Simulation summary

hybrid DFT (HSE06) run on Zr₆AuAg (No. 139), (100) face, 9.0-Å-thick slab finished: D(E) averaged from about 0.2 eV below to about 0.2 eV above EF = 0.988 states/eV per atom
DFT (r2SCAN) run on TiRu₂Pt₂Al₃ (No. 99), (110) face, 8.7-Å-thick slab finished: D(E) averaged from about 0.2 eV below to about 0.2 eV above EF = 0.488 states/eV per atom
DFT-PBEsol run on YHf₄Ru₅ (No. 123), (101) face, 12.7-Å-thick slab finished: D(E) averaged from about 0.2 eV below to about 0.2 eV above EF = 0.393 states/eV per atom
r2SCAN+rVV10 run on Ni2AuSn2 (P3m1), (11-20) surface, 8.5 Å film finished: D(E) averaged from about 0.2 eV below to about 0.2 eV above EF = 0.564 states/eV per atom